compound	symmetry	case	method	Cr local moment for q = -1 (PAW sphere) [μB]	Cr local moment for q = -2 (PAW sphere) [μB]
Al3InAs4	No. 215	chromium-for-aluminum substitution, alloy with ordered site occupancies	r2SCAN	3.31	3.58